Task: estimate the r2SCAN+rVV10 result for the band of the Zn-O stretch of O bonded to Ga, In and Zn (mixed with the In-O stretch of O bonded to Ga, In and Zn; skeletal bend at Ga bonded to five O; one mode per cell) at the reacting site after the step O-H* + ZnEt2 → O-ZnEt* + C2H6 on amorphous InGaZnO4 with 6.9 OH per nm² (1.2 nm² cell) (remark: not checked against measurements; one small patch, and a learned potential made the glass; noisy force constants; the product may have lower forms).
Answer: per-cell infrared absorption intensity for light polarized normal to the surface 85 km/mol

Task: estimate the r²SCAN result for a freestanding 1-nm-thick (11-20)-oriented thin film of trigonal Ni2Al3 [P-3m1, trigonal] (conduction along [1-100] at 300 K, 5 atomic planes thick) (remark: not checked against measurements).
Answer: ballistic Landauer conductance per width 7.45 G₀/nm, area-normalized ballistic conductance 0.577 ×10¹⁵ S/m², ratio of ballistic conductance per cross-sectional area to that of the bulk 1.00 and σ/σ_bulk in the constant relaxation time approximation with τ = τ_bulk 0.621

Task: estimate the r2SCAN+rVV10 with PBEsol's Born charges and ε∞ result for a periodically repeated stack of (001)-oriented TiO2 and ZrO2 layers on a common anatase lattice (5 and 1 cation planes in turn, stress-free, space group C2, the ideal anatase cell's axes a ≤ b, single domain at 0 K and fixed strain) (remark: this method missed its lab check; functionals disagree on whether it's polar; the cell is polar, so this may be a frozen ferroelectric's response).
Answer: minimum principal static relative permittivity 23.5, median eigenvalue of the static permittivity tensor εs 74.8 and maximum static dielectric eigenvalue ε_max 80.4

Q: What does PBEsol give for the band of the Si-O stretch of OH bonded to Si (5 modes per cell) at the reacting site before the step O-H* + MoO2Cl2 → O-MoO2Cl* + HCl on Si(111), with one OH on each top Si atom (1.2 nm² cell) (remark: not checked against measurements; an idealized termination; rough, from few k-points)?
A: The in-plane infrared intensity Ix + Iy per cell is 59 km/mol.

Task: estimate the r2SCAN-D4//rev-vdW-DF2 result for solid V(C11H16N)2 (C11H16N has SMILES CN1CCC(c2ccc[cH-]2)CC1) (molecular solid, P-1, 2 f.u. per primitive cell) (remark: the same calculation in rev-vdW-DF2 missed its lab check on differences between like compounds).
Answer: static sublimation energy without vibrational contributions 138.9 kJ/mol, enthalpy of sublimation at 298 K, estimated as the static sublimation energy minus 2RT 133.9 kJ/mol and D4 dispersion correction to the static sublimation energy 90.4 kJ/mol

Task: estimate the r2SCAN+rVV10 result for Nb on W's site beside F on Se's site in free-standing monolayer 2H-WSe2 (remark: such values missed their lab check).
Answer: (0/−1) CTL above the VBM 1.69 eV, (0/−1) CTL below the CBM 0.01 eV and defect level ε(0/-1) with respect to the vacuum level -3.65 eV

Q: What does optB88-vdW//rev-vdW-DF2 give for the reaction of adsorbed MoO2Br2 with adsorbed Si to form adsorbed MoO2Br and adsorbed SiBr on the Si-terminated (110) facet of Mo5Si3 (remark: the same calculation in rev-vdW-DF2 missed its lab check)?
A: The Ea relative to separately adsorbed reactants is 0.79 eV.

Task: estimate the r²SCAN result for interstitial Mo in amorphous ZrO2 (in the +6 charge state, mean over the most stable site of each cell) (remark: this method missed its lab check; a learned potential made the glass).
Answer: shortest Mo–X distance (X = any atom) 1.80 angstrom